crystal	space group	case	functional	remark	ordinary low-field Hall coefficient R_H for B ∥ a at 295 K (negative for electrons) [×10⁻¹⁰ m³/C]	weak-field ordinary Hall coefficient at 295 K with the magnetic field along the b axis [×10⁻¹⁰ m³/C]	low-field ordinary Hall coefficient R_H at 295 K for B ∥ c [×10⁻¹⁰ m³/C]	directional mean of the ordinary Hall coefficient for ω_cτ ≪ 1 at 295 K (R_H < 0 for electrons) [×10⁻¹⁰ m³/C]
NaPd3H2	Cmmm	r2SCAN-relaxed structure, c < a < b	r2SCAN + spin-orbit coupling + Boltzmann transport with a constant mean free path	the same calculation in r2SCAN missed its lab check; the mean Hall coefficient's sign depends on the scattering that is assumed; so anisotropic that a polycrystal's value can lie far from the mean	0.167	0.363	0.252	0.261
CaIrIn4	Pmma	r2SCAN-relaxed structure, b < c < a	LAK + Boltzmann transport with a constant mean free path	the same calculation in r2SCAN missed its lab check	8.03	1.85	9.89	6.59